According to optB88-vdW, Mn incorporated on the Ir sublattice (Mn(Ir)) in ZnIr3Y2 (R-3m) (1 in 12) (remark: doubtful: it includes the strain energy of another functional's geometry) has a substitution energy of 0.9 eV.

At the r²SCAN level, Pt substituting for Zn in ZnAl2O4 spinel (Fd-3m) (1 in 4) shows a substitution energy of 6.4 eV.

According to PBEsol, O incorporated on the F sublattice (O(F)) in rutile nickel fluoride (1 in 16) (remark: doubtful: the run may have ended in a false, metastable or unconverged electronic or spin state) has a substitution energy of 1.6 eV.

At the r²SCAN level, K incorporated on the Ba sublattice (K(Ba)) (13-fold site) in GaBa5Si2 (Fmmm) (1 in 20) shows a substitution energy of 0.9 eV.